First-principles data

r2SCAN gives Ta on the W site at the (112)[1-10] symmetric tilt grain boundary in C11b WSi2 (1 solute atom per 0.82 nm²) (remark: not checked against measurements) a segregation energy from a substitutional site in bulk WSi2 (negative if bound) (most stable site) of -0.66 eV.